Calculations on the reaction Zn* + F* + Hdmae(g) → Zn(dmae)* + HF(g) (dmae = 2-dimethylaminoethoxide) at a top Zn atom (originally bonded to 4 F and 1 O) on fluorine-passivated wurtzite ZnO(10-10) with 11.9 fluorine atoms per nm² (1.34 nm² supercell) with RPBE//r²SCAN+rVV10 (remark: not checked against measurements; the surface is metastable, as it has a lower form) yield a ΔE_rxn for the ligand-uptake step of -0.42 eV.

With rev-vdW-DF2//r²SCAN+rVV10, we obtain for the reaction GaI2* + F* + SiI4(g) → GaI3* + SiFI3(g) at a top Ga atom (originally bonded to 5 F) on fivefold site of GaF3(01-12) (2.01 nm² supercell) (remark: not checked against measurements; a state may be metastable) a ΔE_rxn for the ligand-uptake step of -0.12 eV.

With rev-vdW-DF2//r²SCAN+rVV10, we obtain for the reaction Hf(hfac)3* + F* + Hhfac(g) → Hf(hfac)4* + HF(g) at the added Hf atom (originally bonded to 6 F) on HfF4(100) plus one HfF4 unit (1.52 nm² supercell) (remark: not checked against measurements; a state may be metastable; crowded by its periodic images) a ΔE_rxn for the ligand-uptake step of 0.14 eV.

With RPBE//r²SCAN+rVV10, we obtain for the reaction Zr(C2H5)* + F* + Zn(C2H5)2(g) → Zr(C2H5)2* + ZnF(C2H5)(g) at a top Zr atom (originally bonded to 6 F) on β-ZrF4(-111) (1.80 nm² cell) (remark: not checked against measurements) a ΔE_rxn for the ligand-uptake step of 1.77 eV.

With rev-vdW-DF2//r²SCAN+rVV10, we obtain for the reaction Ni(hfac)* + Hhfac(g) → Ni(hfac)2* + 0.5 H2(g) at the added Ni atom (originally bonded to 3 Ni) on Ni(111) with an adatom (1.30 nm² cell) (remark: not checked against measurements; crowded by its periodic images) a ΔE_rxn for the ligand-uptake step of -1.63 eV.

Calculations on the reaction Al* + F* + HBr(g) → AlBr* + HF(g) at a top Al atom (originally bonded to 3 F and 3 O) on fluorinated alpha-Al2O3(0001), 10.2 F/nm² (surface: rebuilt, cell area: 1.37 nm²) with rev-vdW-DF2//r²SCAN+rVV10 (remark: not checked against measurements; the starting site has a lower form; the surface has many rebuilt forms, and lower ones may exist) yield a ΔE_rxn for the ligand-uptake step of 0.26 eV.

With ωB97M-V//r²SCAN+rVV10, we obtain for the reaction InCl3* + THF(g) → InCl3(THF)* at a top In atom (originally bonded to 5 O) on clean (111) surface of bixbyite In2O3 (1.78 nm² supercell) (remark: not checked against measurements; a state may be metastable; the last uptake includes an O atom's return to its site) a ΔE_rxn for the ligand-uptake step of -0.74 eV.

Calculations on the reaction Sc(acac)* + F* + Hacac(g) → Sc(acac)2* + HF(g) at a top Sc atom (originally bonded to 6 F) on ScF3(100) at its sixfold site (1.62 nm² cell) with r²SCAN+rVV10 (remark: not checked against measurements; a state may be metastable; crowded by its periodic images) yield a ΔE_rxn for the ligand-uptake step of 0.10 eV.

With r²SCAN+rVV10, we obtain for the reaction MgH* + Cl* + H2(g) → MgH2* + HCl(g) at a top Mg atom (originally bonded to 5 Cl) on (10-14) surface of MgCl2 (1.56 nm² supercell) (remark: not checked against measurements) a ΔE_rxn for the ligand-uptake step of 2.28 eV.

With HSE06-D3(BJ)//r²SCAN+rVV10, we obtain for the reaction Mg(CH3)* + F* + CH4(g) → Mg(CH3)2* + HF(g) at a top Mg atom (originally bonded to 5 F) on (110) surface of MgF2 (1.58 nm² supercell) (remark: not checked against measurements; a state may be metastable) a ΔE_rxn for the ligand-uptake step of 3.52 eV.

With r²SCAN+rVV10, we obtain for the reaction HfH* + F* + H2(g) → HfH2* + HF(g) at a top Hf atom (originally bonded to already come out onto the surface, 6.3 Å from its site, and has 6 F) on fluorinated (-111) facet of m-HfO2 carrying 18.3 F per square nanometre (surface: rebuilt, cell area: 1.31 nm²) (remark: not checked against measurements; the surface has many rebuilt forms, and lower ones may exist; the surface is metastable, as it has a lower form) a ΔE_rxn for the ligand-uptake step of 2.20 eV.

Calculations on the reaction Al(py)* + pyridine(g) → Al(py)2* (py = pyridine) at a top Al atom (originally bonded to 4 F and 2 O) on a-AlOF (surface: rebuilt, cell area: 1.39 nm²) with RPBE//r²SCAN+rVV10 (remark: not checked against measurements; a state may be metastable; crowded by its periodic images; one site of one small amorphous model) yield a ΔE_rxn for the ligand-uptake step of 0.59 eV.

With HSE06-D3(BJ)//r²SCAN+rVV10, we obtain for the reaction Hf* + F* + HCOOH(g) → Hf(HCOO)* + HF(g) at a top Hf atom (originally bonded to 6 F) on (100) surface of HfF4 (1.52 nm² supercell) (remark: not checked against measurements) a ΔE_rxn for the ligand-uptake step of -0.47 eV.

Calculations on the reaction Zn(acac)* + F* + Sn(acac)2(g) → Zn(acac)2* + SnF(acac)(g) at the added Zn atom (originally bonded to 5 F) on ZnF2(110) plus one ZnF2 unit (1.65 nm² supercell) with ωB97M-V//r²SCAN+rVV10 (remark: not checked against measurements) yield a ΔE_rxn for the ligand-uptake step of -0.72 eV.

With HSE06-D3(BJ)//r²SCAN+rVV10, we obtain for the reaction SnCl2* + F* + SiCl4(g) → SnCl3* + SiFCl3(g) at a top Sn atom (originally bonded to 6 F) on SnF4(001) (1.65 nm² cell) (remark: not checked against measurements; a state may be metastable) a ΔE_rxn for the ligand-uptake step of -0.12 eV.

With r²SCAN+rVV10, we obtain for the reaction Ni(NH3)* + NH3(g) → Ni(NH3)2* at a top Ni atom (originally bonded to 5 Cl) on (10-14) surface of NiCl2 (1.44 nm² supercell) (remark: not checked against measurements) a ΔE_rxn for the ligand-uptake step of -0.77 eV.

With HSE06-D3(BJ)//r²SCAN+rVV10, we obtain for the reaction Zr* + Htfac(g) → Zr(tfac)* + H* (on O) (tfac = trifluoroacetylacetonate) at a top Zr atom (originally bonded to 6 O) on adsorbate-free m-ZrO2(-111) (1.33 nm² supercell) (remark: not checked against measurements) a ΔE_rxn for the ligand-uptake step of -2.75 eV.

Calculations on the reaction Al* + F* + HNMe2(g) → Al(NMe2)* + HF(g) at a top Al atom (originally bonded to 5 F) on α-AlF3(11-20) (1.39 nm² cell) with RPBE//r²SCAN+rVV10 (remark: not checked against measurements) yield a ΔE_rxn for the ligand-uptake step of 1.17 eV.

With HSE06-D3(BJ)//r²SCAN+rVV10, we obtain for the reaction SnCl* + F* + HCl(g) → SnCl2* + HF(g) at a top Sn atom (originally bonded to 5 O and 1 F) on fluorinated (110) face of rutile-phase SnO2 carrying 9.3 fluorine atoms per square nanometer (1.29 nm² supercell) (remark: not checked against measurements; a state may be metastable; sensitive to the slab's thickness) a ΔE_rxn for the ligand-uptake step of 2.34 eV.

With HSE06-D3(BJ)//r²SCAN+rVV10, we obtain for the reaction Hf* + CF3COOH(g) → Hf(CF3COO)* + H* (on O) at a top Hf atom (originally bonded to 6 O) on bare monoclinic HfO2(-111) (1.31 nm² cell) (remark: not checked against measurements) a ΔE_rxn for the ligand-uptake step of -2.98 eV.

Calculations on the reaction Co* + HCOOH(g) → Co(HCOO)* + H* (on O) at a top Co atom (originally bonded to 5 O) on clean CoO(100) (1.42 nm² supercell) with RPBE//r²SCAN+rVV10 (remark: not checked against measurements) yield a ΔE_rxn for the ligand-uptake step of -0.55 eV.

Calculations on the reaction HfCl* + F* + HCl(g) → HfCl2* + HF(g) at a top Hf atom (originally bonded to 6 F) on amorphous HfOF2 (1.39 nm² cell) with rev-vdW-DF2//r²SCAN+rVV10 (remark: not checked against measurements; one site of one small amorphous model) yield a ΔE_rxn for the ligand-uptake step of 0.25 eV.

With r²SCAN+rVV10, we obtain for the reaction Si* + F* + H2(g) → SiH* + HF(g) at a top Si atom (originally bonded to 3 O and 1 F) on α-cristobalite SiO2(101) with 4.9 F per nm² (1.63 nm² cell) (remark: not checked against measurements) a ΔE_rxn for the ligand-uptake step of 1.46 eV.

Calculations on the reaction La* + Cl* + CH4(g) → La(CH3)* + HCl(g) at a top La atom (originally bonded to 8 Cl) on (10-10) surface of LaCl3 (1.96 nm² supercell) with ωB97M-V//r²SCAN+rVV10 (remark: not checked against measurements) yield a ΔE_rxn for the ligand-uptake step of 2.94 eV.